Calculated properties

With SOGGA, we obtain for CuMn$_4$Ti$_5$ (space group P4/mmm, #123) (remark: doubtful: the run may have ended in a false, metastable or unconverged electronic or spin state) a mean density of states in a window of roughly ±0.2 eV centred on E$_F$ of 1.171 states/eV per atom and a max. atomic spin moment m$_s$ of 0.000 μB.